Relaxed structures from a DFT study of these cases, among others:
- MoF6 adsorbed on a full inhibitor layer of butanal (bound by butanal → C4H7O* + ½ H2; 5.9 per nm²) on bare Mo(110)
- the reaction [C4H7O]* + MoF6 → F* + [C4H7O]MoF5* at a full inhibitor layer of butanal (bound by butanal → C4H7O* + ½ H2; 5.9 per nm²) on bare Mo(110)
- the reaction MoF6 → MoF5* + F* at a full inhibitor layer of butanal (bound by butanal → C4H7O* + ½ H2; 5.9 per nm²) on bare Mo(110)
- the reaction MoF6 → MoF4* + F* + F* at a full inhibitor layer of butanal (bound by butanal → C4H7O* + ½ H2; 5.9 per nm²) on bare Mo(110)
- MoF6 adsorbed on a full inhibitor layer of butanal (bound by butanal → C4H7O* + ½ H2; 5.9 per nm²), less one molecule per cell, on bare Mo(110)
- the reaction MoF6 → MoF4* + F* + F* at a full inhibitor layer of butanal (bound by butanal → C4H7O* + ½ H2; 5.9 per nm²), less one molecule per cell, on bare Mo(110)
- the reaction MoF6 → MoF6* (between the inhibitors) at a full inhibitor layer of butanal (bound by butanal → C4H7O* + ½ H2; 5.9 per nm²), less one molecule per cell, on bare Mo(110)
- the reaction MoF6 → MoF5* + F* at a full inhibitor layer of butanal (bound by butanal → C4H7O* + ½ H2; 5.9 per nm²), less one molecule per cell, on bare Mo(110)

They can include metastable forms and reference structures, such as a clean host or a free molecule. Learned potentials proposed many of the starting structures, and made any amorphous part.

A slab (C32F6H56Mo89O8), relaxed in r2SCAN+rVV10 with the first 44 atoms held:
191
Lattice="12.9631 0 0 -6.1003 11.8623 0 0 0 30" pbc="T T F"
Mo 6.482 0 6
Mo 9.15 0.539 6
Mo 11.819 1.078 6
Mo 1.525 1.618 6
Mo 4.194 2.157 6
Mo 6.863 2.696 6
Mo 9.532 3.235 6
Mo -0.762 3.774 6
Mo 1.906 4.314 6
Mo 4.575 4.853 6
Mo 7.244 5.392 6
Mo -3.05 5.931 6
Mo -0.381 6.47 6
Mo 2.288 7.01 6
Mo 4.957 7.549 6
Mo 7.625 8.088 6
Mo -2.669 8.627 6
Mo 0 9.166 6
Mo 2.669 9.706 6
Mo 5.338 10.245 6
Mo -4.957 10.784 6
Mo -2.288 11.323 6
Mo 0 0 8.223
Mo 2.669 0.539 8.223
Mo 5.338 1.078 8.223
Mo 8.007 1.618 8.223
Mo 10.676 2.157 8.223
Mo 0.381 2.696 8.223
Mo 3.05 3.235 8.223
Mo 5.719 3.774 8.223
Mo 8.388 4.314 8.223
Mo -1.906 4.853 8.223
Mo 0.763 5.392 8.223
Mo 3.431 5.931 8.223
Mo 6.1 6.47 8.223
Mo 8.769 7.01 8.223
Mo -1.525 7.549 8.223
Mo 1.144 8.088 8.223
Mo 3.813 8.627 8.223
Mo 6.482 9.166 8.223
Mo -3.813 9.706 8.223
Mo -1.144 10.245 8.223
Mo 1.525 10.784 8.223
Mo 4.194 11.323 8.223
Mo 1.519 1.588 10.433
Mo 4.174 2.168 10.427
Mo 9.542 3.226 10.382
Mo 9.893 5.909 10.414
Mo 2.3 7.023 10.448
Mo -2.651 8.615 10.441
Mo 0.003 9.19 10.398
Mo -4.957 10.769 10.421
Mo 6.474 0.002 10.452
Mo 9.136 0.519 10.49
Mo 11.826 1.067 10.463
Mo 6.876 2.693 10.498
Mo -0.752 3.771 10.468
Mo 1.899 4.31 10.476
Mo 4.602 4.857 10.497
Mo 7.245 5.389 10.498
Mo -0.377 6.463 10.473
Mo 4.958 7.552 10.5
Mo 7.636 8.095 10.462
Mo 2.677 9.723 10.468
Mo 5.325 10.23 10.462
Mo -2.305 11.322 10.455
Mo 10.631 2.149 12.527
Mo -1.519 7.532 12.508
Mo -0.014 0.087 12.619
Mo 2.689 0.52 12.583
Mo 7.966 1.752 12.625
Mo 2.957 3.157 12.563
Mo -1.919 4.761 12.618
Mo 3.42 5.939 12.641
Mo 8.819 6.989 12.623
Mo 1.123 8.041 12.595
Mo -1.146 10.202 12.564
Mo 5.29 1.104 12.659
Mo 5.567 3.815 12.71
Mo 8.519 4.311 12.676
Mo 0.766 5.444 12.687
Mo 6.251 6.538 12.707
Mo 3.74 8.59 12.74
Mo 6.532 9.107 12.651
Mo -3.828 9.633 12.684
Mo 1.512 10.741 12.665
Mo 4.248 11.365 12.733
Mo 0.406 2.677 12.755
O 7.036 0.46 14.039
O 3.889 4.257 14.063
O -0.38 4.354 14.12
O 3.059 10.455 14.225
O 10.447 0.932 14.29
O 6.289 5.089 14.269
O 3.578 7.213 14.341
O -3.844 8.324 14.335
C 11.663 0.317 14.54
H -0.732 10.511 14.474
C -1.242 11.552 14.491
C -0.134 1.21 14.62
C 7.601 4.751 14.626
C 1.13 7.01 14.612
C 2.345 7.798 14.583
C 7.932 8.99 14.605
C 5.845 0.698 14.717
H -0.58 2.221 14.696
H 6.822 2.847 14.677
C 7.817 3.31 14.695
C 6.697 8.207 14.718
H 1.373 5.939 14.79
H 6.974 7.147 14.826
H -3.381 11.483 14.777
H 2.412 8.608 15.3
H -4.903 9.79 15.336
H 5.516 11.414 15.311
C 3.767 3.917 15.397
H 8.03 5.403 15.388
H -0.87 7.103 15.445
H -0.023 8.628 15.389
C -2.45 11.566 15.386
C -0.453 4.399 15.499
H -2.423 5.015 15.465
H 5.908 1.322 15.603
H 4.029 2.879 15.588
C 0.111 7.565 15.606
C 3.018 10.735 15.567
H 8.688 1.647 15.721
C 0.747 0.998 15.845
H 1.625 1.646 15.766
C 8.63 2.731 15.842
H 9.663 3.08 15.81
H 4.808 8.274 15.782
H 3.595 0.659 15.914
C 5.84 8.592 15.92
H -2.48 9.453 15.891
H 0.959 10.529 15.854
H -4.979 11.835 15.856
H 0.476 4.125 15.994
H 5.83 9.682 16.014
H 3.984 10.931 16.009
C -1.584 4.736 16.109
H 3.179 5.794 16.089
C 3.363 4.757 16.346
C 1.918 10.742 16.316
C -2.434 10.421 16.394
H -1.519 10.47 16.986
H 6.378 6.886 17.14
C 0.558 7.404 17.058
H -3.267 10.503 17.095
C 0.02 1.257 17.165
H -0.419 2.256 17.189
H 6.943 2.705 17.223
C 7.979 3.052 17.19
H 1.544 7.851 17.209
C 6.404 7.978 17.201
H 12.172 0.542 17.316
H 0.625 6.351 17.337
H 7.97 4.125 17.393
H 7.441 8.283 17.362
H 9.359 6.004 17.484
C -1.814 4.785 17.582
H -2.131 6.936 17.731
H -0.131 7.9 17.744
F 5.068 1.19 17.838
C 3.202 4.354 17.772
C 1.9 11.093 17.767
H 7.337 0.094 17.891
H 9.831 0.39 17.886
H 3.439 3.295 17.896
H 10.605 3.882 17.886
H 0.71 1.16 18.005
H 8.507 2.559 18.01
C -2.636 6.006 17.993
H 2.149 4.473 18.064
H -0.86 4.758 18.118
H 5.824 8.274 18.077
H 1.401 10.293 18.326
H 3.933 10.552 18.327
C 3.252 11.405 18.387
H 5.126 5.021 18.51
H 3.872 6.267 18.551
C 4.067 5.202 18.703
F 2.91 0.358 19.016
H -2.823 6.009 19.066
F -0.991 10.755 19.188
H 3.131 11.666 19.438
Mo 4.657 0.658 19.62
H 3.869 4.958 19.746
F 4.223 2.419 20.033
F 6.433 0.983 20.066
F 4.22 0.128 21.333

A slab (C32F6H56Mo89O8, net moment 0.8 μB), relaxed in r2SCAN+rVV10 with the first 44 atoms held:
191
Lattice="12.9631 0 0 -6.1003 11.8623 0 0 0 30" pbc="T T F"
Mo 6.482 0 6
Mo 9.15 0.539 6
Mo 11.819 1.078 6
Mo 1.525 1.618 6
Mo 4.194 2.157 6
Mo 6.863 2.696 6
Mo 9.532 3.235 6
Mo -0.762 3.774 6
Mo 1.906 4.314 6
Mo 4.575 4.853 6
Mo 7.244 5.392 6
Mo -3.05 5.931 6
Mo -0.381 6.47 6
Mo 2.288 7.01 6
Mo 4.957 7.549 6
Mo 7.625 8.088 6
Mo -2.669 8.627 6
Mo 0 9.166 6
Mo 2.669 9.706 6
Mo 5.338 10.245 6
Mo -4.957 10.784 6
Mo -2.288 11.323 6
Mo 0 0 8.223
Mo 2.669 0.539 8.223
Mo 5.338 1.078 8.223
Mo 8.007 1.618 8.223
Mo 10.676 2.157 8.223
Mo 0.381 2.696 8.223
Mo 3.05 3.235 8.223
Mo 5.719 3.774 8.223
Mo 8.388 4.314 8.223
Mo -1.906 4.853 8.223
Mo 0.763 5.392 8.223
Mo 3.431 5.931 8.223
Mo 6.1 6.47 8.223
Mo 8.769 7.01 8.223
Mo -1.525 7.549 8.223
Mo 1.144 8.088 8.223
Mo 3.813 8.627 8.223
Mo 6.482 9.166 8.223
Mo -3.813 9.706 8.223
Mo -1.144 10.245 8.223
Mo 1.525 10.784 8.223
Mo 4.194 11.323 8.223
Mo 6.471 0.003 10.45
Mo 1.518 1.587 10.44
Mo 4.173 2.168 10.428
Mo 9.542 3.226 10.38
Mo 9.895 5.91 10.41
Mo 2.298 7.028 10.447
Mo -2.649 8.617 10.44
Mo 0.005 9.189 10.403
Mo -4.955 10.771 10.423
Mo 9.132 0.52 10.487
Mo 11.825 1.068 10.461
Mo 6.874 2.693 10.494
Mo -0.749 3.768 10.47
Mo 1.898 4.305 10.48
Mo 4.602 4.855 10.494
Mo 7.246 5.388 10.492
Mo -0.374 6.462 10.473
Mo 4.962 7.554 10.497
Mo 7.639 8.098 10.457
Mo 2.676 9.724 10.465
Mo 5.322 10.228 10.466
Mo -2.305 11.325 10.457
Mo 10.632 2.152 12.52
Mo -1.515 7.536 12.506
Mo -0.017 0.083 12.623
Mo 2.691 0.523 12.594
Mo 7.961 1.756 12.622
Mo 2.954 3.152 12.579
Mo -1.923 4.762 12.612
Mo 3.418 5.949 12.612
Mo 8.816 6.989 12.611
Mo 1.13 8.026 12.615
Mo -1.148 10.199 12.569
Mo 5.292 1.109 12.656
Mo 5.572 3.813 12.708
Mo 8.517 4.312 12.672
Mo 0.766 5.441 12.695
Mo 6.26 6.55 12.694
Mo 6.542 9.113 12.651
Mo -3.826 9.632 12.685
Mo 1.514 10.733 12.663
Mo 4.246 11.365 12.726
Mo 0.407 2.673 12.771
Mo 3.714 8.601 12.763
O 7.029 0.46 14.031
O 3.895 4.302 14.037
O -0.407 4.355 14.121
O 6.316 5.094 14.248
O 3.064 10.435 14.216
O 10.424 0.946 14.278
O 3.627 7.166 14.342
O -3.838 8.296 14.326
C 11.623 0.307 14.534
H -0.753 10.52 14.472
C -1.253 11.569 14.487
C -0.141 1.149 14.639
C 7.622 4.747 14.624
C 1.178 6.97 14.62
C 2.4 7.756 14.59
C 7.948 8.973 14.608
C 5.842 0.702 14.714
H -0.52 2.188 14.735
H 6.819 2.854 14.676
C 7.821 3.306 14.695
C 6.699 8.212 14.718
H 1.429 5.903 14.815
H 6.955 7.147 14.831
H -3.396 11.534 14.788
H 2.472 8.557 15.32
H -4.867 9.765 15.343
H 5.449 11.396 15.294
C 3.836 4.428 15.413
H -2.507 5.052 15.389
H 8.044 5.399 15.39
H -0.82 7.088 15.45
H 0.045 8.601 15.41
C -2.457 11.598 15.389
C -0.538 4.435 15.494
H 5.894 1.34 15.591
H 2.26 3.115 15.584
C 0.166 7.534 15.617
C 3.005 10.704 15.563
H 8.663 1.633 15.73
H 4.79 8.394 15.74
H 1.647 1.338 15.833
C 8.621 2.718 15.847
H 9.66 3.052 15.817
H 4.572 5.117 15.801
H 0.943 10.492 15.811
H 3.621 0.689 15.922
C 0.686 0.83 15.88
C 5.84 8.622 15.912
H -2.501 9.481 15.875
H -5.185 11.623 15.892
H 0.371 4.188 16.034
H 5.916 9.706 16.044
H 3.964 10.894 16.021
C 2.929 3.778 16.132
C -1.684 4.794 16.06
C 1.893 10.705 16.293
C -2.448 10.445 16.386
H -1.531 10.484 16.976
H 6.22 6.842 17.091
C 0.61 7.348 17.066
H -3.277 10.527 17.092
C -0.024 1.195 17.182
H -0.288 2.255 17.206
H 6.928 2.721 17.221
C 7.97 3.053 17.191
H 1.579 7.824 17.236
C 6.314 7.928 17.188
H 12.012 0.629 17.303
H 0.718 6.29 17.313
H 7.98 4.127 17.392
H 9.255 6.15 17.353
H 7.362 8.157 17.396
C -1.935 4.914 17.526
H -2.224 7.076 17.548
C 2.77 3.893 17.611
F 5.194 1.141 17.745
C 1.845 11.044 17.745
H 1.722 4.141 17.833
H 3.543 5.907 17.846
H -0.1 7.796 17.763
H 7.274 0.039 17.859
H 9.763 0.351 17.909
H 10.467 4.036 17.868
C -2.741 6.169 17.863
H 0.619 0.984 18.038
H 8.485 2.553 18.014
H 2.919 2.905 18.059
H 4.735 4.627 18.145
H -0.988 4.902 18.075
H 5.724 8.235 18.054
C 3.688 4.909 18.271
H 1.338 10.238 18.288
H 3.871 10.512 18.345
C 3.182 11.359 18.394
F 2.965 0.534 18.915
H -2.93 6.238 18.934
F -1.102 10.748 19.18
H 3.495 4.957 19.341
H 3.035 11.614 19.443
Mo 4.73 0.701 19.562
F 4.491 2.518 19.896
F 6.507 0.927 20.085
F 4.21 0.227 21.284

A slab (C32F6H56Mo89O8), relaxed in r2SCAN+rVV10 with the first 44 atoms held:
191
Lattice="12.9631 0 0 -6.1003 11.8623 0 0 0 30" pbc="T T F"
Mo 6.482 0 6
Mo 9.15 0.539 6
Mo 11.819 1.078 6
Mo 1.525 1.618 6
Mo 4.194 2.157 6
Mo 6.863 2.696 6
Mo 9.532 3.235 6
Mo -0.762 3.774 6
Mo 1.906 4.314 6
Mo 4.575 4.853 6
Mo 7.244 5.392 6
Mo -3.05 5.931 6
Mo -0.381 6.47 6
Mo 2.288 7.01 6
Mo 4.957 7.549 6
Mo 7.625 8.088 6
Mo -2.669 8.627 6
Mo 0 9.166 6
Mo 2.669 9.706 6
Mo 5.338 10.245 6
Mo -4.957 10.784 6
Mo -2.288 11.323 6
Mo 0 0 8.223
Mo 2.669 0.539 8.223
Mo 5.338 1.078 8.223
Mo 8.007 1.618 8.223
Mo 10.676 2.157 8.223
Mo 0.381 2.696 8.223
Mo 3.05 3.235 8.223
Mo 5.719 3.774 8.223
Mo 8.388 4.314 8.223
Mo -1.906 4.853 8.223
Mo 0.763 5.392 8.223
Mo 3.431 5.931 8.223
Mo 6.1 6.47 8.223
Mo 8.769 7.01 8.223
Mo -1.525 7.549 8.223
Mo 1.144 8.088 8.223
Mo 3.813 8.627 8.223
Mo 6.482 9.166 8.223
Mo -3.813 9.706 8.223
Mo -1.144 10.245 8.223
Mo 1.525 10.784 8.223
Mo 4.194 11.323 8.223
Mo 1.513 1.598 10.437
Mo 4.17 2.163 10.406
Mo 9.536 3.227 10.381
Mo -3.051 5.936 10.44
Mo 2.288 7.018 10.432
Mo 7.637 8.1 10.446
Mo 0.007 9.185 10.442
Mo 5.315 10.243 10.44
Mo -4.953 10.779 10.434
Mo 6.464 0.004 10.469
Mo 9.124 0.523 10.517
Mo 11.808 1.061 10.468
Mo 6.882 2.701 10.502
Mo -0.755 3.771 10.468
Mo 1.887 4.288 10.453
Mo 4.606 4.848 10.475
Mo 7.256 5.399 10.491
Mo -0.363 6.459 10.477
Mo 4.961 7.558 10.467
Mo -2.645 8.634 10.457
Mo 2.668 9.734 10.48
Mo -2.302 11.315 10.463
Mo 10.637 2.155 12.536
Mo 3.438 5.843 12.528
Mo 12.896 0.089 12.587
Mo 2.792 0.552 12.622
Mo 5.274 1.055 12.561
Mo 2.97 3.118 12.586
Mo -1.925 4.746 12.61
Mo 8.782 7.055 12.581
Mo -1.49 7.564 12.612
Mo 1.2 7.985 12.644
Mo 3.828 8.602 12.622
Mo 6.504 9.139 12.618
Mo -1.08 10.128 12.632
Mo 7.927 1.774 12.667
Mo 0.421 2.682 12.732
Mo 5.592 3.833 12.653
Mo 8.527 4.314 12.669
Mo 0.812 5.42 12.686
Mo 6.264 6.568 12.728
Mo -3.823 9.706 12.662
Mo 1.547 10.746 12.752
Mo 4.207 11.374 12.806
O 6.744 0.574 14.035
O 3.91 4.239 14.083
O -0.412 4.432 14.128
O 3.918 7.105 14.111
O 6.359 5.085 14.218
O 10.542 0.99 14.333
O -4.051 8.537 14.386
O 2.902 10.677 14.409
F -3.38 10.975 14.355
C 2.71 7.711 14.462
C 11.74 0.34 14.564
C -0.008 1.163 14.596
C 7.671 4.767 14.613
C 1.523 6.867 14.601
C 7.643 9.116 14.596
H -0.362 2.211 14.714
C 7.887 3.326 14.701
H 1.824 5.801 14.714
F -1.832 7.534 14.698
H 6.894 2.858 14.759
C 6.56 8.181 14.751
F -0.926 10.221 14.753
H 6.986 7.176 14.888
H 4.701 1.773 15.143
H 2.856 8.47 15.226
H 7.686 9.973 15.258
H 5.585 11.421 15.326
C 6.416 0.603 15.381
C 3.907 4.432 15.443
H 8.073 5.441 15.371
H 1.951 1.198 15.52
C -0.393 4.424 15.502
H 0.465 8.391 15.619
Mo -2.51 9.257 15.603
C 0.946 0.824 15.733
H 9.809 3.078 15.678
H 5.077 9.418 15.729
C 3.082 10.83 15.745
C 5.346 1.237 15.844
H 8.762 1.702 15.778
C 8.766 2.793 15.82
H 2.395 3.072 15.822
H -2.37 5.023 15.774
H 4.645 5.157 15.76
H -0.265 6.842 15.798
C 0.692 7.338 15.776
H -5.026 11.61 15.793
H 0.583 4.179 15.908
H 4.842 7.706 15.941
C 5.607 8.478 15.904
H 7.101 0.043 15.996
H 3.916 11.466 16.002
C 3.074 3.797 16.263
C -1.449 4.702 16.259
H 1.477 9.689 16.481
F -3.525 8.089 16.697
C 2.365 10.262 16.719
F -3.03 10.693 16.719
F -1.197 8.954 16.935
C 0.464 1.315 17.095
C 1.38 7.134 17.119
H 2.408 7.503 17.123
H 0.439 2.404 17.156
C 8.258 3.243 17.189
H 3.893 0.973 17.341
H 12.414 0.959 17.303
C 4.951 1.248 17.283
H 7.193 3.02 17.293
H 8.389 4.318 17.339
C 6.321 8.519 17.255
H 7.046 9.333 17.325
H 1.411 6.073 17.37
H 6.874 7.593 17.431
H 5.015 2.279 17.65
C 3.024 3.988 17.746
C -1.416 4.644 17.751
H -0.41 11.158 17.848
H 1.121 0.941 17.884
H 3.985 5.932 17.893
H 0.829 7.653 17.907
H 8.788 2.73 17.996
H 2.025 4.345 18.027
H 4.803 11.022 18.023
H 10.967 3.773 18.083
H -0.389 4.466 18.085
H 5.087 4.57 18.096
H -3.02 6.062 18.119
H -1.433 6.793 18.104
H 5.593 8.64 18.063
C 5.763 0.333 18.181
H 9.737 0.48 18.155
H 6.817 0.625 18.19
H 3.101 3.008 18.226
C 2.733 10.366 18.168
C 4.077 4.928 18.314
C -1.98 5.901 18.408
H 3 9.361 18.524
C 3.866 11.328 18.495
H 1.842 10.633 18.744
H 5.396 0.383 19.208
H 3.976 5.01 19.396
H -1.937 5.817 19.495
H 4.039 11.366 19.571

A slab (C32F6H56Mo89O8, net moment 2.1 μB), relaxed in r2SCAN+rVV10 with the first 44 atoms held:
191
Lattice="12.9631 0 0 -6.1003 11.8623 0 0 0 30" pbc="T T F"
Mo 6.482 0 6
Mo 9.15 0.539 6
Mo 11.819 1.078 6
Mo 1.525 1.618 6
Mo 4.194 2.157 6
Mo 6.863 2.696 6
Mo 9.532 3.235 6
Mo -0.762 3.774 6
Mo 1.906 4.314 6
Mo 4.575 4.853 6
Mo 7.244 5.392 6
Mo -3.05 5.931 6
Mo -0.381 6.47 6
Mo 2.288 7.01 6
Mo 4.957 7.549 6
Mo 7.625 8.088 6
Mo -2.669 8.627 6
Mo 0 9.166 6
Mo 2.669 9.706 6
Mo 5.338 10.245 6
Mo -4.957 10.784 6
Mo -2.288 11.323 6
Mo 0 0 8.223
Mo 2.669 0.539 8.223
Mo 5.338 1.078 8.223
Mo 8.007 1.618 8.223
Mo 10.676 2.157 8.223
Mo 0.381 2.696 8.223
Mo 3.05 3.235 8.223
Mo 5.719 3.774 8.223
Mo 8.388 4.314 8.223
Mo -1.906 4.853 8.223
Mo 0.763 5.392 8.223
Mo 3.431 5.931 8.223
Mo 6.1 6.47 8.223
Mo 8.769 7.01 8.223
Mo -1.525 7.549 8.223
Mo 1.144 8.088 8.223
Mo 3.813 8.627 8.223
Mo 6.482 9.166 8.223
Mo -3.813 9.706 8.223
Mo -1.144 10.245 8.223
Mo 1.525 10.784 8.223
Mo 4.194 11.323 8.223
Mo 1.513 1.604 10.433
Mo 4.173 2.168 10.393
Mo 9.531 3.229 10.381
Mo 1.889 4.289 10.45
Mo 9.912 5.93 10.444
Mo 2.292 7.015 10.431
Mo 7.643 8.101 10.446
Mo 0.009 9.183 10.442
Mo 5.316 10.241 10.441
Mo -4.955 10.789 10.43
Mo 6.459 0.001 10.467
Mo 9.126 0.522 10.516
Mo 11.804 1.064 10.463
Mo 6.883 2.699 10.501
Mo -0.757 3.772 10.473
Mo 4.608 4.851 10.478
Mo 7.258 5.398 10.493
Mo -0.36 6.458 10.476
Mo 4.963 7.558 10.473
Mo -2.64 8.636 10.462
Mo 2.668 9.732 10.475
Mo -2.302 11.309 10.471
Mo 5.267 1.054 12.55
Mo 10.637 2.166 12.537
Mo 3.433 5.848 12.535
Mo 12.884 0.099 12.579
Mo 2.794 0.565 12.606
Mo 2.972 3.123 12.576
Mo -1.939 4.723 12.625
Mo 8.78 7.066 12.581
Mo -1.467 7.553 12.571
Mo 1.209 7.978 12.65
Mo 3.826 8.603 12.627
Mo 6.529 9.139 12.625
Mo 7.923 1.769 12.668
Mo 0.421 2.687 12.73
Mo 5.593 3.83 12.654
Mo 8.517 4.307 12.68
Mo 0.823 5.415 12.698
Mo 6.279 6.574 12.737
Mo -3.856 9.717 12.676
Mo -1.053 10.127 12.677
Mo 1.519 10.725 12.742
Mo 4.214 11.368 12.8
O 6.743 0.536 14.014
O 3.918 4.231 14.076
O 3.925 7.1 14.121
O -0.432 4.477 14.151
O 6.36 5.081 14.216
F -3.494 11.154 14.223
O 10.532 0.996 14.324
O -3.967 8.482 14.399
O 2.909 10.665 14.393
C 2.716 7.716 14.465
C 11.728 0.343 14.555
C -0.015 1.159 14.596
C 7.661 4.739 14.629
C 1.523 6.881 14.621
F -1.782 7.246 14.632
C 7.739 9.098 14.576
H -0.359 2.211 14.719
C 7.852 3.296 14.709
H 1.826 5.813 14.726
C 6.617 8.188 14.72
H 6.853 2.833 14.759
F -1.335 9.824 14.781
H 7.023 7.175 14.87
H 4.577 1.514 15.09
H 2.87 8.481 15.222
H 7.802 9.939 15.255
H 5.572 11.425 15.316
C 6.374 0.479 15.352
C 3.924 4.388 15.441
H 8.074 5.408 15.386
H 1.931 1.171 15.55
C -0.372 4.403 15.523
C 0.922 0.801 15.745
H 9.766 3.057 15.697
H 0.442 8.374 15.697
H 5.176 9.463 15.713
C 3.099 10.825 15.729
C 5.235 0.994 15.794
H 8.738 1.664 15.771
C 8.726 2.754 15.827
H 2.404 3.03 15.782
H 4.665 5.103 15.774
C 0.715 7.326 15.828
H -5.059 11.585 15.796
H 0.623 4.154 15.88
H -2.35 4.942 15.933
H -0.218 6.786 15.877
H 4.888 7.758 15.908
C 5.676 8.506 15.881
Mo -2.546 8.645 15.961
H 3.917 11.484 15.978
H 0.988 11.821 15.969
C 3.088 3.736 16.244
C -1.399 4.61 16.342
H 1.533 9.648 16.493
F -3.566 7.214 16.675
C 2.408 10.246 16.715
F -3.377 10.077 16.884
C 0.423 1.289 17.101
C 1.455 7.112 17.143
H 2.475 7.505 17.12
H 3.753 0.504 17.209
C 4.775 0.903 17.209
H 0.451 2.375 17.179
C 8.202 3.181 17.199
C 6.392 8.512 17.232
H 12.352 0.98 17.276
H 7.147 2.912 17.303
H 8.29 4.26 17.348
H 7.137 9.307 17.31
H 1.52 6.047 17.364
H 6.917 7.568 17.397
F -1.225 8.703 17.369
H 4.702 1.922 17.604
C 3.034 3.892 17.731
C -1.285 4.421 17.821
H -0.394 10.894 17.778
H 1.038 0.872 17.902
H 4.073 5.788 17.94
H 8.754 2.688 18.003
H 2.05 4.288 18.012
H 0.915 7.598 17.958
H 5.669 8.645 18.041
H 4.858 11.018 17.984
C 5.651 0.065 18.124
H 9.798 0.481 18.117
H 11.132 3.509 18.098
H -0.238 4.229 18.078
H 5.117 4.375 18.1
H 6.662 0.477 18.179
H 3.056 2.897 18.188
C 2.789 10.369 18.159
C 4.123 4.769 18.329
H -1.307 6.52 18.402
H -2.878 5.748 18.467
H 3.055 9.369 18.525
C 3.927 11.332 18.463
C -1.816 5.588 18.649
H 1.903 10.646 18.739
H 5.239 0.053 19.134
H 4.022 4.821 19.413
H 4.113 11.379 19.536
H -1.676 5.387 19.713
